First-principles data

Compound  Symmetry  System  Functional  ΔE_sub [eV]
K2NiF4-type dicalcium silicate  I4/mmm, #139  Sn-for-Ca substitution (Sn(Ca)), 1 out of 10  r2SCAN  5.80
HfTiSe4  P2/m  Ta substituting for Ti, 1 in 4  r2SCAN+D3(BJ)  1.22